CCHCC adsorbed on Ru(0001)
functional: rev-vdW-DF2
remark: this method missed its lab check
formation energy relative to CH4(g) and H2(g): 4.79 eV